First-principles data

At the r²SCAN level, Ti2MoCo in Fm-3m shows a states at the Fermi level of 0.91 per eV per atom. According to r²SCAN, HfWCr$_{4}$ in F$\bar{4}$3m, #216 has a reflectance (450 nm) of 63 %, a reflectance (550 nm) of 66 %, a reflectance (633 nm) of 65 % and a reflectance (650 nm) of 65 %.